DFT results

We ran PBEsol on ordered Ge0.5Si0.5C(1 0 0) (space group Ama2) (13.2 Å slab) and found that its work function φ is 4.71 eV.